4H-elemental silver was studied in PW91, where its DOS within ~0.2 eV of EF equals 0.277 states/eV per atom and its average Fermi velocity equals 13.76 10⁵ m/s.
Within DFT (PBE), monoclinic Al₂GaN₃ [Pm, No. 6] (+1% [010] uniaxial strain) is found to have an average volume per atom of 11.1 Å³/atom.
Within DFT (PBEsol), MnFe2Pd4Co5 [Pmm2] is found to have an average volume per atom of 12.3 Å³/atom.
monoclinic LaMnO₆Te [Cc, No. 9] was studied in PBE+U, where its a-axis length equals 5.200 Å, its length of lattice vector b equals 9.258 Å, its cell length c equals 10.43 Å and its interaxial angle β in the conventional cell equals 90.80 deg.